Simulation summary

α-cristobalite SiO2(101) with 4.9 single silanols per nm², band of the antisymmetric Ge-O stretch of OH bonded to Ge (one mode per cell) at the reacting site after the step Ge-O-H* + HfCl4 → Ge-O-HfCl3* + HCl (earlier: GeCl4 binds at O-H and loses Cl as HCl, then H2O replaces the grafted group's Cl with OH, releasing HCl (three times)), 1.6 nm² cell
functional: r²SCAN+rVV10
remark: the product may have lower forms
mean length of the stretching bonds: 1.742 Å
Cartesian force constant between the bond's two atoms (along the bond): 24.8 eV/Å²
share of the named motion in the band: 56 %